Calculated properties

ZrScLu2P4 in P2/m; PET-OMAD-S (machine-learned potential); minimum optical phonon frequency ω_min at the Γ point (imaginary modes negative): 80.19 cm⁻¹